Calculated properties

Compound; Symmetry; System; Functional; Remark; Result
rhombohedral AuCu6; No. 166; -0.5% uniaxial strain parallel to [0001]; PET-OMat-S (machine-learned potential); -; "strain energy per atom 0.159 meV/atom; longitudinal stress in uniaxial tension (+) or compression (−) -0.787 GPa"
La2CdSe4; I-42d; -; HSE06; -; calculated band-gap energy 1.9 eV
monoclinic ScGa3O6; No. 8; -; TPSS; doubtful; reciprocal of the direction-averaged inverse hole effective mass 1.042 mₑ
hexagonal VSe; No. 194; -; WC; not the ground state; magnetic moment per atom 1.1 μ_B/atom